First-principles data

HSE06 on r²SCAN geometries predicts that an In atom (bonded to 5 O at 2.04 to 2.17 Å) in amorphous InGaZnO4 (defect-free, quenched sample 1) (remark: such values missed their lab check, which had only other elements; a learned potential made the glass) has a ¹¹⁵In quadrupolar coupling constant C_Q of -171 MHz.